Calculated properties

crystal; space group; system; theory; remark; result
ruthenium; Fm3̄m; [110] tensile deformation with full transverse and shear relaxation; r2SCAN; -; "volume change at 1% tensile strain 0.5 %; volume change at 2.5% tensile strain 1.3 %"
zirconium trialuminide; I4/mmm; suspended (001)-oriented film, 2.8 nm in thickness,, 19-atomic-layer D023 slab, both terminations Al, each cut 2.14 Å above the adjacent Al/Zr layer below it, 300 K, in-plane current along [010]; PBEsol + non-self-consistent spin-orbit coupling on rescaled r2SCAN geometries; not checked against measurements; "ballistic conductance per unit width at E − E_F = -0.2 eV 14.5 G₀/nm; ballistic conductance per unit width at E − E_F = -0.1 eV 15.6 G₀/nm; ballistic conductance per unit width at E − E_F = +0.1 eV 17.2 G₀/nm; ballistic conductance per unit width at E − E_F = +0.2 eV 18.2 G₀/nm"
the reaction AlCpCl* → AlCl* + (Cp)* on Al/Ru-terminated RuAl(110); -; -; harmonic transition-state theory on RPBE//rev-vdW-DF2; an adsorbate's ring lies on the surface, and has nearly left its metal; "log₁₀ of the forward rate constant k_f (s⁻¹) at 200 °C 11.8; log₁₀ of the forward rate constant k_f (s⁻¹) at 300 °C 12.0; log₁₀ of the forward rate constant k_f (s⁻¹) at 400 °C 12.2"
niobium nitride; P6̄m2; O interstitial (Oᵢ), O₂ partial pressure of 1 bar, provided no compound precipitates; r2SCAN; not checked against measurements; "log₁₀ solubility of O (O/host atomic ratio) at 100 °C -8.1; log₁₀ solubility of O (O/host atomic ratio) at 400 °C -6.9; log₁₀ solubility of O (O/host atomic ratio) at 800 °C -6.3"
ionization equilibrium [Ca(C₂O₄)(H₂O)₆] + H₂O ⇌ H⁺ + [Ca(C₂O₄)(OH)(H₂O)₆]⁻ in water; -; ligand, in any protonation state: oxalate; ωB97M-V/SMD//B3LYP-D4 with no outer waters and a literature proton hydration energy; "this method missed its lab check; the method's mean absolute error on like measurements is 4.1 log units"; "pKa value at 25 °C 19.7; Δ_rG⦵(25 °C) 112.3 kJ/mol"
amorphous mixed oxide of indium, gallium and zinc in the atomic proportions 2:3:1; -; "Ga atom (bonded to 4 O; 3.42 Å from the defect) at an O vacancy (charge 0; the missing O was bonded to 2 Ga and 1 Zn; nearest metals Ga at 1.6 Å, Ga at 1.7 Å, Zn at 2.7 Å, Ga at 3.4 Å and Zn at 3.5 Å)"; r2SCAN; "such values missed their lab check; a learned potential made the glass"; "gallium-71 quadrupolar coupling C_Q 10.0 MHz; EFG tensor asymmetry 0.51"
amorphous mixed oxide of indium, gallium and zinc in the atomic proportions 1:2:1; -; "Ga atom (bonded to 4 O; 3.17 Å from the defect) at an O vacancy holding one H (charge -1; as H on metal; the missing O was bonded to 2 Ga and 1 Zn; nearest metals Ga at 1.4 Å, Ga at 2.1 Å, Zn at 2.6 Å, Ga at 2.9 Å and Ga at 3.1 Å)"; r2SCAN; "not checked against measurements; a learned potential made the glass; it may ionize in a larger cell; metals trap two of the electrons, and in HSE06 such forms are almost never as stable as charge +1; without the cell's charged background, about 0.2 eV higher per unit of positive charge; with the core hole its sign may differ"; "initial-state gallium 1s core-electron binding energy minus its mean value in the film without defects -0.13 eV; ΔE_B(Ga 1s, initial state) with respect to the same site in the defect-free cell -0.44 eV"
amorphous mixed oxide of indium, gallium and zinc in the atomic proportions 2:1:2; -; "In atom (bonded to 5 O; to 6 O without the defect; 3.90 Å from the defect) at an O vacancy holding one H (charge -1; as H on metal; the missing O was bonded to 1 In, 1 Ga and 1 Zn; nearest metals Ga at 1.8 Å, Zn at 1.9 Å, Zn at 2.5 Å, In at 2.7 Å and Ga at 3.6 Å)"; HSE06 on r2SCAN geometries; "such values missed their lab check, which had only other elements; a learned potential made the glass; it may ionize in a larger cell; metals trap two of the electrons, and in HSE06 such forms are almost never as stable as charge +1"; ¹¹⁵In NMR quadrupolar coupling parameter C_Q -192 MHz
TS2 for cleavage of the Zn–S bond of the ZnS model cluster Zn(OH)(H₂O)₂-SH by HCl in water; -; "3 further explicit waters, etchant at 1 mol/L, its parts already together, a path on which the metal first binds the new group; at this point: Zn-S breaks"; B3LYP-D4/C-PCM; -; "zinc–sulfur separation along the bond to the leaving group 3.051 Å; modulus of the imaginary frequency ω_i 105 cm⁻¹"
amorphous Si₃N₄ functionalized with NH₂ (4.3/nm²) and NH (4.3/nm²); -; etch step (*N)3Si(OH) + H2O(g) + H2O(g) → (*N)2Si(OH)2 + *NH + H2O(g) (H2O breaking the Si-N back bond, with a second H2O as the proton's relay), Si site with initial bond lengths Si-O 1.65 Å and Si-N 1.74, 1.75, 1.77 Å, breaking the 1.75 Å bond, 1.16 nm² cell; r2SCAN+rVV10; "one patch of a glass that a learned potential made; one site of one small amorphous model; the surface is metastable, as it has a lower form"; lower bound on the imaginary frequency of the transition state 913 cm⁻¹
La-doped zinc-blende Zn₀.₆₇Mg₀.₃₃O (12.5% of cation sites) with 6.25% compensating cation vacancies; -; zero external stress, random alloy modelled by one Zn₂₃Mg₁₆La₆O₄₈ SQS; LDA; the same calculation in HSE06 missed its lab check; theoretical band gap (counting any defect levels) 1.96 eV
a single Zn adatom on bare Ge(100), with buckled dimers (p(2×2)); -; -; r2SCAN+rVV10; -; "adatom–Ge bond length (shortest) at the most stable site 2.48 Å; height h at the preferred adsorption site, above the top atom of the clean surface 0.46 Å; Bader charge in the ground-state adsorption site 0.32 e; adatom spin moment magnitude (Hirshfeld) at the preferred adsorption site 0.00 μ_B"
gallium zinc oxide (amorphous, 1 Ga per 1 Zn); -; "Ga atom (neighbours O at 1.79, 1.83, 1.89 and 1.99 Å; nearest metal Zn at 2.76 Å; 2.69 Å from the defect) at an O vacancy (charge +2; the missing O was bonded to 2 Ga and 1 Zn; nearest metals Ga at 1.8 Å, Zn at 2.5 Å, Ga at 2.6 Å, Ga at 2.7 Å and Ga at 3.4 Å)"; r2SCAN; "not checked against measurements; a learned potential made the glass; includes a lasting rearrangement of the glass; without the cell's charged background, about 0.2 eV higher per unit of positive charge; with the core hole its sign may differ"; "initial-state gallium 1s core-electron binding energy minus its mean value in the film without defects 1.02 eV; ΔE_B(Ga 1s, initial state) with respect to the same site in the defect-free cell 0.96 eV"
amorphous SiO₂ surface with 4.1 OH nm⁻²; -; etch step (*O)3Si(OH) + HF(g) + H2O(g) → (*O)2SiF(OH) + *OH + H2O(g) (HF breaking the Si-O back bond, with H2O as the proton's relay), four-coordinate silicon site, initial bond distances to oxygen 1.60, 1.63, 1.64 and 1.64 Å, 1.45 nm² cell; ωB97M-V//r2SCAN+rVV10; "not checked against measurements; a better way to the gas may need less; one patch of a glass that a learned potential made; one site of one small amorphous model; the surface is metastable, as it has a lower form"; energy change on desorption of the gaseous product 0.70 eV
interstitial Nb in a-SiN:H with 20 at.% H; -; q = +4, average of the lowest-energy sites of the cells; r2SCAN; "the glass is a bond-switching model; the guest binds to a flaw of the glass in some cells"; "net Bader charge of Nb 2.15 e; M_tot 1 μ_B"
MgZn3Se4; P-43m; Sb on Mg's site, an ordered alloy; DD-RSH-CAM; -; "distance between Sb and its nearest neighbor Se in the +3 charge state 2.52 Å; Sb displacement from the ideal lattice site, charge state +3 0.01 Å; distance between Sb and its nearest neighbor Se in the +2 charge state 2.63 Å; Sb displacement from the ideal lattice site, charge state +2 0.00 Å; distance between Sb and its nearest neighbor Se in the +1 charge state 2.73 Å; Sb displacement from the ideal lattice site, charge state +1 0.00 Å"
(2×1) Si(100) with one chlorine atom chemisorbed on each atom of the surface dimers; -; etch step (*Si)2(*SiCl)SiCl + ClF(g) → (*Si)2SiClF + *SiCl2 (ClF breaking the Si-Si dimer bond), supercell cross-section 1.18 nm²; r2SCAN+rVV10; "this method missed its lab check on barriers; a lower path may exist; for an etchant aimed at that atom, though a free one may go elsewhere"; "activation energy from the adsorbed state 0.55 eV; E_TS (relative to separated reactants) 0.34 eV; overall activation energy (maximum energy increase from any state to any subsequent state) 0.55 eV"
Ti2CN; I41/amd; F trapped at a vacancy of C; r2SCAN; "not checked against measurements; the lowest interstitial has a host atom off its site, which may take a high barrier to reach; in the undisturbed crystal it would dissolve less, bind to vacancies much more strongly and perhaps move faster; the lone vacancy reconstructs, with one N atom moved from its own site to a site of C"; "base-10 logarithm of the number of vacancies per host atom needed to bind half of the fluorine atoms at 100 °C -68.7; base-10 logarithm of the number of vacancies per host atom needed to bind half of the fluorine atoms at 400 °C -38.1; base-10 logarithm of the number of vacancies per host atom needed to bind half of the fluorine atoms at 800 °C -23.9"
clean Cu(111) surface after addition of 9.1 S/nm²; -; recoil ejection of S from the surface, outward normal impulse on an outermost sulfur atom bound to the surface via 3 copper neighbors, recoil energy 6.884 eV, one trajectory in a 0.66 nm² simulation cell at 0 K; r2SCAN molecular dynamics; -; "magnetic moment from the spin density inside the S's atomic spheres at a simulation time of 8.45 fs 0.00 μ_B; magnetic moment from the spin density inside the S's atomic spheres at a simulation time of 18.21 fs 0.00 μ_B; magnetic moment from the spin density inside the S's atomic spheres at a simulation time of 30.67 fs 0.55 μ_B; magnetic moment from the spin density inside the S's atomic spheres at a simulation time of 44.03 fs 0.76 μ_B; magnetic moment from the spin density inside the S's atomic spheres at a simulation time of 68.84 fs 0.97 μ_B; magnetic moment from the spin density inside the S's atomic spheres at a simulation time of 98.54 fs 1.05 μ_B"
bare Al(111) substrate; -; ordered monolayer of the amine C18H39N (R-NH2 → RNH2*, R = octadecyl); BEEF-vdW on rev-vdW-DF2 geometries; "not checked against measurements; a thicker slab binds a little more weakly; a small difference, which magnifies errors"; "differential reaction energy per molecule from 3.63 to 4.15 molecules/nm² (negative = favorable) -0.5 eV; differential reaction energy per molecule from 4.15 to 4.84 molecules/nm² (negative = favorable) -0.2 eV"
dissociation of adsorbed N₂H₄ into 2 adsorbed NH₂ on Mo(321) at a Br precoverage of 6.3 nm⁻²; -; cell cross-section 1.11 nm^2; RPBE//rev-vdW-DF2; -; "activation energy (E_a) relative to the adsorbed reactant state 0.57 eV; reverse barrier height, E_b,rev, from products at infinite separation on the surface 3.33 eV; transition-state destabilisation relative to the clean surface, both energies referenced to the gas (positive = less stable) 1.11 eV"
H_i in the interfacial region of Si₃N₄ on Si(111); -; d = 0.9 Å from interface 1 into a-Si₃N₄, bonding: 1 N (q = +1), 1 N (q = -1); HSE06; "one site in one model; the H stays a proton, with its electrons on the stack's own atoms"; "net spin moment, q = -1 0.00 μ_B; distance from the H atom to its nearest bonded neighbor, N, in the -1 charge state 1.018 Å; intrinsic atomic orbital charge, H atom, q = -1 0.30 e"
indium gallium oxide (amorphous, 1 In per 5 Ga); -; O atom (bonded to 1 In and 2 Ga at 1.86 to 2.06 Å), defect-free, melt-quenched sample 3; r2SCAN with semicore states; "such values missed their lab check; a learned potential made the glass"; oxygen-17 quadrupolar coupling C_Q 4.72 MHz
F-43m ZnTe with [N_Te] = 1.1×10²¹ cm⁻³ (6.25% of Te sites); -; periodic dopant array, charge state q = 0, cell fixed to the undoped r2SCAN+rVV10 lattice, no SOC; LAK on r2SCAN geometries; not checked against measurements; depth of the Fermi level below the VBM (pristine host, same hole density, compensating jellium) 0.251 eV
amorphous mixed oxide of indium, gallium and zinc in the atomic proportions 10:1:1; -; "O atom (bonded to 2 In, 1 Ga and 1 Zn; 3.15 Å from the defect) at interstitial H (charge +1; as a hydroxyl; nearest metals Zn at 2.5 Å, In at 2.8 Å, In at 2.9 Å, In at 2.9 Å and In at 3.0 Å)"; r2SCAN; "such values missed their lab check; a learned potential made the glass"; "oxygen-17 quadrupolar coupling C_Q -2.25 MHz; EFG tensor asymmetry 0.85"
fluorinated monoclinic HfO₂(1̄11) at a coverage of 18.3 F nm⁻²; -; one impact of a neutral 25 eV Ar atom, incident at 55° from the normal, on a line that passes 1.61 Å from F 1.2 Å above the top and 1.79 Å from F 0.3 Å above the top, slab at 0 K; RPBE on r2SCAN geometries; "not checked against measurements; one trajectory, not a mean; too near zero to tell its sign"; lasting change in total energy on going from the undisturbed target and free incident particle to the relaxed target plus any departed particles at rest -0.19 eV
InAlP₂; P4̄m2; vanadium at the Al position; r2SCAN with HSE06 band edges; this method missed its lab check on levels; "E_ZPL (hole capture, initial charge -1) 1.71 eV; lattice relaxation energy for hole capture by the -1 charge state 0.20 eV; average vibrational quantum for hole capture by a center of charge -1 31 meV; lower-bound Huang-Rhys factor for capture of a hole by the defect with charge -1 6.3; ΔE_b (classical, nonradiative hole capture, q = -1) 2.91 eV; photoluminescence linewidth at 300 K for recombination of a valence-band hole with the defect in charge state -1 0.25 eV"
homogeneous gas-phase protolytic reaction between SiHBr₃ and H₂ producing SiH₂Br₂ and HBr; -; -; ωB97M-V//ωB97X-D3(BJ); this method missed its lab check on activation energies; activation enthalpy at 298 K relative to the separated reactants on the singlet surface 226.8 kJ/mol
RhSi; Pnma; interstitial Be; r2SCAN; -; "Be Bader charge 1.60 e; μ(Be) 0 μ_B; trace of the relaxation volume tensor 7.1 Å3; shortest Be-Si interatomic distance 2.14 Å; shortest Be-Rh interatomic distance 2.29 Å"
the reaction TaBr* → Ta* + Br* on Si-terminated TaSi2(10-12) precovered with 3.9 Cl per nm²; -; 1.53 nm² cell; rev-vdW-DF2; "this method missed its lab check on clean surfaces' barriers; the layer rearranges into a higher form than its reference, and a lower one may exist; only an estimate, as no saddle converged"; activation energy (E_a) relative to the adsorbed reactant state 1.86 eV
reaction W(cyclo[CCHCHCHCHCH])* → W* + cyclo[CCHCHCHCHCH]* on Si-terminated tetragonal WSi2(112) precovered with 14.5 Si per nm²; -; cell cross-section 1.24 nm^2; harmonic transition-state theory on rev-vdW-DF2; "this method missed its lab check on clean surfaces' barriers; an adsorbed state may be short-lived; the surface itself rearranges; the layer rearranges into a lower form than its reference; the search may have missed a lower arrangement of the layer"; common logarithm of the rate constant of the back reaction in s⁻¹ per site, at 300 °C and unit coverages 3.5
the reaction 3 Mo(N(CH3)2)4(g) + SiH3N(CH3)2(g) → Mo3Si(s) + 8 HN(CH3)2(g) + 5 CH3NCH2(g); -; -; ωB97M-V with measured sublimation enthalpies and rev-vdW-DF2's formation energy of the solid; this method missed its lab check; Δ_rH(298 K) -2.99 eV